DFT results

With r²SCAN+rVV10 on rescaled rev-vdW-DF2 geometries, we obtain for substitutional Mg at a top-layer Al site of the Al-terminated γ-TiAl(110) surface (planes indexed using the cell with four atoms) (remark: the same calculation in rev-vdW-DF2 missed its lab check on pure metals; the slab may have a lower magnetic state) a reaction energy ΔE for host + Mg(s) → Mg-substituted host + Al(s) of 0.24 eV and a ΔE_seg (this site minus the equivalent site at 5.5 Å depth) of -1.25 eV. With RPBE on rescaled rev-vdW-DF2 geometries, we obtain for a single Ge_Si defect 4.2 Å beneath the Si-terminated TaSi2(10-12) surface (remark: the same calculation in rev-vdW-DF2 missed its lab check on pure metals) a reaction energy ΔE for host + Ge(s) → Ge-substituted host + Si(s) of 0.54 eV. With RPBE on rescaled rev-vdW-DF2 geometries, we obtain for Zr-substituted θ-CuAl2(001) (Al-terminated, one Al → Zr, site depth 2.3 Å) (remark: the same calculation in rev-vdW-DF2 missed its lab check on pure metals) a reaction energy ΔE for host + Zr(s) → Zr-substituted host + Al(s) of -0.27 eV and a ΔE_seg (this site minus the equivalent site at 4.7 Å depth) of 0.25 eV. Calculations on Ta in place of one Mo atom 4.1 Å below the Si-terminated Mo3Si(110) surface with BEEF-vdW on rescaled rev-vdW-DF2 geometries (remark: the same calculation in rev-vdW-DF2 missed its lab check on pure metals) yield a reaction energy ΔE for host + Ta(s) → Ta-substituted host + Mo(s) of -0.15 eV. With RPBE on rescaled rev-vdW-DF2 geometries, we obtain for a single Ru_Si defect 1.9 Å beneath the Si-terminated NbSi2(10-12) surface (remark: the same calculation in rev-vdW-DF2 missed its lab check on pure metals) a reaction energy ΔE for host + Ru(s) → Ru-substituted host + Si(s) of 1.25 eV and a ΔE_seg (this site minus the equivalent site at 4.1 Å depth) of -0.53 eV. Calculations on Pt in place of one Ir atom 0.7 Å below the stepped Ir(211) surface with BEEF-vdW on rescaled rev-vdW-DF2 geometries (remark: the same calculation in rev-vdW-DF2 missed its lab check on pure metals) yield a reaction energy ΔE for host + Pt(s) → Pt-substituted host + Ir(s) of -0.19 eV and a ΔE_seg (this site minus the equivalent site at 4.6 Å depth) of -0.47 eV. Calculations on Mo in place of one Rh atom 4.0 Å below the Rh(110) surface with BEEF-vdW on rescaled rev-vdW-DF2 geometries (remark: the same calculation in rev-vdW-DF2 missed its lab check on pure metals) yield a reaction energy ΔE for host + Mo(s) → Mo-substituted host + Rh(s) of -1.05 eV and a ΔE_seg (this site minus the equivalent site at 5.2 Å depth) of -0.07 eV. With rev-vdW-DF2, we obtain for substitutional P at the Ir site 2.3 Å below the Al/Ir-terminated IrAl(110) surface (P does not stay on-site when relaxed) (remark: this method missed its lab check on pure metals) a ΔE_sub (P from PH3(g) − 3/2 H2(g), Ir to Ir(s)) of 1.90 eV and a ΔE_seg (this site minus the equivalent site at 4.4 Å depth) of -0.98 eV. With RPBE on rescaled rev-vdW-DF2 geometries, we obtain for Ni in place of one Si atom 0.3 Å below the Ni/Si-terminated NiSi(111) surface (nickel atom shifts off its nominal site on relaxing, crystal axes b < a < c) (remark: the same calculation in rev-vdW-DF2 missed its lab check on pure metals) a ΔE_subst with ferromagnetic Ni(s) as source and Si(s) as sink of 0.76 eV and a ΔE_seg (this site minus the equivalent site at 4.9 Å depth) of -0.56 eV. Calculations on a single F_Si defect 3.1 Å beneath the Si-terminated PtSi(011) surface (indices refer to a cell with b < a < c) with r²SCAN+rVV10 on rescaled rev-vdW-DF2 geometries (remark: the same calculation in rev-vdW-DF2 missed its lab check on pure metals) yield a F-for-Si substitutional energy with μ(F) = E(HF, gas) − ½E(H2, gas) and μ(Si) = E(solid Si) per atom of 2.21 eV and a ΔE_seg (this site minus the equivalent site at 5.1 Å depth) of -0.04 eV. With RPBE on rescaled rev-vdW-DF2 geometries, we obtain for substitutional Sb at the Ta site 1.3 Å below the Al-terminated Al3Ta(110) surface (Sb does not stay on-site when relaxed) (remark: the same calculation in rev-vdW-DF2 missed its lab check on pure metals) a ΔE_sub (Sb from SbH3(g) − 3/2 H2(g), Ta to Ta(s)) of 0.73 eV and a ΔE_seg (this site minus the equivalent site at 4.0 Å depth) of -1.19 eV. With BEEF-vdW on rescaled rev-vdW-DF2 geometries, we obtain for substitutional Ru at the Ti site 4.0 Å below the Al-terminated Al3Ti(110) surface (remark: the same calculation in rev-vdW-DF2 missed its lab check on pure metals) a reaction energy ΔE for host + Ru(s) → Ru-substituted host + Ti(s) of -0.25 eV.